Calculated properties

When KGeP (space group R3m) is calculated with PBEsol+D3(BJ) (remark: doubtful: it includes the strain energy of another functional's geometry), the E_f is -0.33 eV/atom. We ran optB86b-vdW on MnPSe (space group Pmn2_1) (remark: doubtful: it includes the strain energy of another functional's geometry) and found that its E_f is -0.44 eV/atom. We ran MACE-MPA-0 (machine-learned potential) on ZrTiSi (space group I4/mmm) and found that its E_f is -0.79 eV/atom. We ran mBEEF on La2CuAl (space group Pmm2) and found that its E_f is -0.27 eV/atom. We ran BEEF-vdW on RbNaIn2Si2 (space group P4mm) and found that its E_f is 0.10 eV/atom. We ran HSE06 on SnPtGe (space group F-43m) (remark: doubtful: it includes the strain energy of another functional's geometry) and found that its E_f is -0.41 eV/atom. We ran r2SCAN on BaAgBiTe3 (space group P21/m) and found that its E_f is -0.85 eV/atom. When CdY2Ag (space group Fm-3m) is calculated with HSE06 (remark: doubtful: it includes the strain energy of another functional's geometry), the E_f is -0.37 eV/atom. When Ti3N (space group P6_322) is calculated with MACE-MPA-0 (machine-learned potential), the E_f is -0.99 eV/atom. We ran vdW-DF-cx on TiZn3 (space group P6_3/mmc) (remark: doubtful: it includes the strain energy of another functional's geometry) and found that its E_f is -0.22 eV/atom. When Hf2TiSSe5 (space group Cm) is calculated with r2SCAN+D3(BJ), the E_f is -1.51 eV/atom. When LiY2RuO6 (space group P21/c) is calculated with HSE06 (remark: not the ground state), the E_f is -2.58 eV/atom.